Simulation summary

| Compound | Space group | System | Theory | Remark | Net magnetic moment [μB per atom] |
|---|---|---|---|---|---|
| TaNbCo4 | P-6m2, hexagonal | +1% biaxial strain parallel to (0001) | GGA-PBEsol | doubtful | 0.25 |
| MnFeNi6 | P4/mmm, tetragonal | - | LAK | - | 1.38 |
| MnZn | Pm-3m | - | RPBE | - | 1.76 |
| Mn2OS | P21/m, monoclinic | -2.4% biaxial strain parallel to (100) | LDA+U | - | 0.00 |
| H2MnFeO4 | Pmc21 | - | r²SCAN | - | 0.12 |
| InMnO3 | P63/mmc, hexagonal | in the ferromagnetic phase | r²SCAN | - | 0.80 |
| Fe2CoNi | P4/mmm, tetragonal | under uniaxial strain of +1% in the [001] direction, other dimensions fixed | LDA | - | 1.91 |
| Ca2Mn2Bi6O13 | Pm, monoclinic | - | PBE+U | - | 0.00 |